Task: estimate the Boltzmann equation in r2SCAN+U result for NiTiO3 in R3c (remark: without scattering by spins).
Answer: lattice thermal conductivity anisotropy κ_max/κ_min at 300 K (r2SCAN+U, BTE) 1.01, smallest principal value of the lattice thermal conductivity tensor at 300 K from the Boltzmann transport equation with r²SCAN+U 13.29 W/m-K and average lattice thermal conductivity at 300 K (r2SCAN+U) 13.33 W/m-K

Q: What does Boltzmann equation in r2SCAN+U give for GdMoO4Cl in C2/m (remark: without scattering by spins)?
A: The lattice thermal conductivity anisotropy κ_max/κ_min at 300 K (r2SCAN+U, BTE) is 1.31, the smallest principal value of the lattice thermal conductivity tensor at 300 K from the Boltzmann transport equation with r²SCAN+U is 1.72 W/m-K and the average lattice thermal conductivity at 300 K (r2SCAN+U) is 1.92 W/m-K.